{"compound": "ordered ZnSe₀.₅Te₀.₅", "space_group": "Cm", "system": "neutral Se vacancy (site 1 of 3), 36-site supercell, all Δμ = 0 relative to the elemental phases", "method": "SevenNet-l3i5 (machine-learned potential)", "formation energy [eV]": 3.2}
{"compound": "Sc₂Ni₃Si", "space_group": "P6₃/mmc", "system": "neutral Ni vacancy, 36-site supercell, all Δμ = 0 relative to the elemental phases", "method": "SOGGA11", "remark": "doubtful: it includes the strain energy of another functional's geometry", "formation energy [eV]": 1.9}